{"formula": "In6GaP4As3", "sg": "Cm", "case": "neutral As vacancy (site 1 of 3), 28-atom cell, from the pure elements", "xc": "r²SCAN", "defect formation enthalpy ΔHf [eV]": 3.01}